Benchmark for Mo3Ru (Pm-3n)

Band gap. Calculations give 0.00 eV with LAK, 0.00 eV with OFR2, 0.00 eV with WC, 0.00 eV with LDA, 0.00 eV with GGA-PBEsol, 0.00 eV with HSE, 0.00 eV with HSEsol+SOC and 0.00 eV with r²SCAN. Measurements give 0 eV (A15, a metal, no gap).